DFT results

At the r²SCAN level, an O atom (neighbours Ga at 1.84 Å (which has 4 O), In at 2.10 Å (5 O), In at 2.13 Å (6 O)) in a-InGaZnO4 (cooling rate 270 K/ps) (quenched structure 8, no defects) (remark: not checked against measurements; a learned potential made the glass) shows an O 1s binding energy shift in the initial-state approximation, relative to the O mean in the pristine film of 0.14 eV.